First-principles data

r2SCAN+rVV10//rev-vdW-DF2 gives the reaction Rh(hfac)(CO)2* → Rh(CO)2* + hfac* on Rh(211) precovered with 5.6 Al per nm² (1.78 nm² cell, hfac: hexafluoroacetylacetonate) (remark: the same calculation in rev-vdW-DF2 missed its lab check on clean surfaces' barriers; the slab's lower magnetic state isn't used; DFT didn't follow the whole path) an energy of the transition state relative to the gas-phase reactant of -4.12 eV. RPBE//rev-vdW-DF2 gives the reaction Ir(EtCp)(CO)2* → Ir(CO)2* + (EtCp)* on Ir(111) precovered with 1.9 (EtCp) per nm² (cell cross-section 1.61 nm^2) (remark: the barrier may be too high, as the path starts above the reactants' lowest state) an energy of the transition state relative to the gas-phase reactant of 1.04 eV and an energy of the transition state less that on the clean surface, both relative to the gas of 1.83 eV.